Calculated properties

scalar-relativistic LDA run on an isolated pair of neutral Zr and Nb atoms, lowest electronic state found, head-on collision, by centre-of-mass energy (remark: not checked against measurements) finished: distance of closest approach at 1 eV = 1.642 angstrom, distance of closest approach at 3 eV = 1.601 angstrom, distance of closest approach at 10 eV = 1.502 angstrom, distance of closest approach at 30 eV = 1.348 angstrom, distance of closest approach at 100 eV = 1.125 angstrom, distance of closest approach at 300 eV = 0.902 angstrom
scalar-relativistic ωB97M-V run on pair of neutral F and Si atoms in vacuum, lowest state found, head-on (180° c.m. scattering), c.m. energies (remark: not checked against measurements) finished: distance of closest approach at 1000 eV = 0.3296 angstrom, distance of closest approach at 3000 eV = 0.1987 angstrom
scalar-relativistic Hartree-Fock run on an isolated pair of neutral Nb and Re atoms, lowest electronic state found, head-on collision, by centre-of-mass energy (remark: not checked against measurements) finished: distance of closest approach at 300 eV = 0.943 angstrom, distance of closest approach at 1000 eV = 0.711 angstrom, distance of closest approach at 3000 eV = 0.523 angstrom
scalar-relativistic PBE0 run on an isolated pair of neutral Ni and I atoms, lowest electronic state found, head-on collision, by centre-of-mass energy (remark: not checked against measurements) finished: distance of closest approach at 1 eV = 1.798 angstrom, distance of closest approach at 3 eV = 1.719 angstrom, distance of closest approach at 10 eV = 1.557 angstrom, distance of closest approach at 30 eV = 1.349 angstrom, distance of closest approach at 100 eV = 1.091 angstrom, distance of closest approach at 300 eV = 0.869 angstrom
scalar-relativistic ωB97M-V run on pair of neutral Sc and Zr atoms in vacuum, lowest state found, head-on (180° c.m. scattering), c.m. energies (remark: not checked against measurements) finished: distance of closest approach at 1 eV = 1.848 angstrom, distance of closest approach at 3 eV = 1.729 angstrom, distance of closest approach at 10 eV = 1.541 angstrom, distance of closest approach at 30 eV = 1.320 angstrom, distance of closest approach at 100 eV = 1.049 angstrom, distance of closest approach at 300 eV = 0.811 angstrom
scalar-relativistic Hartree-Fock run on an isolated pair of neutral S and Ar atoms, lowest electronic state found, head-on collision, by centre-of-mass energy (remark: not checked against measurements) finished: distance of closest approach at 1000 eV = 0.4407 angstrom, distance of closest approach at 3000 eV = 0.2782 angstrom
scalar-relativistic Hartree-Fock run on Au + Au system (two neutral atoms in free space), lowest state found, head-on (180° c.m. scattering), c.m. energies (remark: not checked against measurements) finished: distance of closest approach at 1 eV = 2.155 angstrom, distance of closest approach at 3 eV = 2.031 angstrom, distance of closest approach at 10 eV = 1.825 angstrom, distance of closest approach at 30 eV = 1.589 angstrom, distance of closest approach at 100 eV = 1.303 angstrom, distance of closest approach at 300 eV = 1.043 angstrom
scalar-relativistic r2SCAN run on pair of neutral Mo and Lu atoms in vacuum, lowest state found, head-on (180° c.m. scattering), c.m. energies (remark: not checked against measurements) finished: distance of closest approach at 1000 eV = 0.699 angstrom, distance of closest approach at 3000 eV = 0.518 angstrom
scalar-relativistic LDA run on Ta + Ta system (two neutral atoms in free space), lowest state found, head-on (180° c.m. scattering), c.m. energies (remark: not checked against measurements) finished: distance of closest approach at 300 eV = 0.966 angstrom, distance of closest approach at 1000 eV = 0.749 angstrom, distance of closest approach at 3000 eV = 0.573 angstrom
scalar-relativistic r2SCAN run on pair of neutral Se and Br atoms in vacuum, lowest state found, head-on (180° c.m. scattering), c.m. energies (remark: not checked against measurements) finished: distance of closest approach at 1 eV = 1.803 angstrom, distance of closest approach at 3 eV = 1.725 angstrom, distance of closest approach at 10 eV = 1.570 angstrom, distance of closest approach at 30 eV = 1.362 angstrom, distance of closest approach at 100 eV = 1.087 angstrom, distance of closest approach at 300 eV = 0.834 angstrom
scalar-relativistic Hartree-Fock run on pair of neutral Be and Kr atoms in vacuum, lowest state found, head-on (180° c.m. scattering), c.m. energies (remark: not checked against measurements) finished: distance of closest approach at 1000 eV = 0.3345 angstrom, distance of closest approach at 3000 eV = 0.1958 angstrom
scalar-relativistic Hartree-Fock run on pair of neutral Cl and Sr atoms in vacuum, lowest state found, head-on (180° c.m. scattering), c.m. energies (remark: not checked against measurements) finished: distance of closest approach at 1 eV = 1.948 angstrom, distance of closest approach at 3 eV = 1.864 angstrom, distance of closest approach at 10 eV = 1.675 angstrom, distance of closest approach at 30 eV = 1.410 angstrom, distance of closest approach at 100 eV = 1.075 angstrom, distance of closest approach at 300 eV = 0.798 angstrom
scalar-relativistic Hartree-Fock run on pair of neutral Ti and Tc atoms in vacuum, lowest state found, head-on (180° c.m. scattering), c.m. energies (remark: not checked against measurements) finished: distance of closest approach at 10 eV = 1.508 angstrom, distance of closest approach at 30 eV = 1.254 angstrom, distance of closest approach at 100 eV = 1.010 angstrom, distance of closest approach at 300 eV = 0.802 angstrom, distance of closest approach at 1000 eV = 0.585 angstrom, distance of closest approach at 3000 eV = 0.4022 angstrom
scalar-relativistic Hartree-Fock run on pair of neutral Ga and Tl atoms in vacuum, lowest state found, head-on (180° c.m. scattering), c.m. energies (remark: not checked against measurements; lacks spin-orbit coupling, which matters here) finished: distance of closest approach at 1 eV = 2.185 angstrom, distance of closest approach at 3 eV = 1.980 angstrom, distance of closest approach at 10 eV = 1.707 angstrom, distance of closest approach at 30 eV = 1.444 angstrom, distance of closest approach at 100 eV = 1.167 angstrom
scalar-relativistic ωB97M-V run on pair of neutral Mo and Cs atoms in vacuum, lowest state found, head-on (180° c.m. scattering), c.m. energies (remark: not checked against measurements) finished: distance of closest approach at 1 eV = 2.387 angstrom, distance of closest approach at 3 eV = 2.136 angstrom, distance of closest approach at 10 eV = 1.830 angstrom, distance of closest approach at 30 eV = 1.560 angstrom, distance of closest approach at 100 eV = 1.257 angstrom, distance of closest approach at 300 eV = 0.980 angstrom
scalar-relativistic LDA run on pair of neutral K and Te atoms in vacuum, lowest state found, head-on (180° c.m. scattering), c.m. energies (remark: not checked against measurements) finished: distance of closest approach at 1000 eV = 0.601 angstrom, distance of closest approach at 3000 eV = 0.4083 angstrom
scalar-relativistic r2SCAN run on pair of neutral Sb and Ir atoms in vacuum, lowest state found, head-on (180° c.m. scattering), c.m. energies (remark: not checked against measurements; lacks spin-orbit coupling, which matters here) finished: distance of closest approach at 1 eV = 1.891 angstrom, distance of closest approach at 3 eV = 1.832 angstrom, distance of closest approach at 10 eV = 1.697 angstrom, distance of closest approach at 30 eV = 1.513 angstrom, distance of closest approach at 100 eV = 1.258 angstrom, distance of closest approach at 300 eV = 1.008 angstrom
scalar-relativistic MP2 run on an isolated pair of neutral Ne and P atoms, lowest electronic state found, head-on collision, by centre-of-mass energy (remark: not checked against measurements) finished: distance of closest approach at 1000 eV = 0.3496 angstrom, distance of closest approach at 3000 eV = 0.2146 angstrom
scalar-relativistic CCSD(T) run on pair of neutral Lu and Ir atoms in vacuum, lowest state found, head-on (180° c.m. scattering), c.m. energies (remark: not checked against measurements; lacks spin-orbit coupling, which matters here) finished: distance of closest approach at 1 eV = 1.726 angstrom, distance of closest approach at 3 eV = 1.680 angstrom
scalar-relativistic CCSD(T) run on pair of neutral Mn and Rb atoms in vacuum, lowest state found, head-on (180° c.m. scattering), c.m. energies (remark: not checked against measurements; less sure, as one determinant describes the pair poorly) finished: distance of closest approach at 3 eV = 2.172 angstrom, distance of closest approach at 10 eV = 1.651 angstrom
scalar-relativistic Hartree-Fock run on pair of neutral Lu and W atoms in vacuum, lowest state found, head-on (180° c.m. scattering), c.m. energies (remark: not checked against measurements) finished: distance of closest approach at 300 eV = 0.973 angstrom, distance of closest approach at 1000 eV = 0.749 angstrom, distance of closest approach at 3000 eV = 0.572 angstrom
scalar-relativistic LDA run on an isolated pair of neutral K and Pb atoms, lowest electronic state found, head-on collision, by centre-of-mass energy (remark: not checked against measurements) finished: distance of closest approach at 300 eV = 0.886 angstrom, distance of closest approach at 1000 eV = 0.639 angstrom, distance of closest approach at 3000 eV = 0.448 angstrom
scalar-relativistic Hartree-Fock run on an isolated pair of neutral Al and Ru atoms, lowest electronic state found, head-on collision, by centre-of-mass energy (remark: not checked against measurements) finished: distance of closest approach at 1 eV = 1.974 angstrom, distance of closest approach at 3 eV = 1.779 angstrom, distance of closest approach at 10 eV = 1.528 angstrom, distance of closest approach at 30 eV = 1.273 angstrom, distance of closest approach at 100 eV = 0.998 angstrom, distance of closest approach at 300 eV = 0.752 angstrom
scalar-relativistic ωB97M-V run on pair of neutral Y and Hg atoms in vacuum, lowest state found, head-on (180° c.m. scattering), c.m. energies (remark: not checked against measurements) finished: distance of closest approach at 1 eV = 2.450 angstrom, distance of closest approach at 3 eV = 2.188 angstrom, distance of closest approach at 10 eV = 1.851 angstrom, distance of closest approach at 30 eV = 1.541 angstrom, distance of closest approach at 100 eV = 1.229 angstrom, distance of closest approach at 300 eV = 0.974 angstrom